Calculated properties

CoNi5 in C2/m, no. 12; MS2; density of states within about 0.2 eV of the Fermi level 0.387 states/eV per atom; spin polarisation near the Fermi level -24.13 %; largest spin moment on one atom 1.794 μB
Ti3TaC2N2 in R-3m, no. 166; N12; density of states within about 0.2 eV of the Fermi level 0.358 states/eV per atom